Crystal  Symmetry  Method  E<sub>f</sub> [eV atom⁻¹]
Ca2TeI2  R-3m  RPA@r2SCAN  -2.0